rhombohedral Pt2Ir3P2 in R-3m, No. 166; r²SCAN+rVV10; formation energy -0.37 eV per atom
Ni2Pd11InTe4 in P4/mmm; GGA-PBEsol; formation energy -0.30 eV per atom
monoclinic MoNbSr2O6 in P21/c, No. 14; r²SCAN; formation energy -2.92 eV per atom
monoclinic ScBiTe3 in P21/m, No. 11; r²SCAN; formation energy -0.85 eV per atom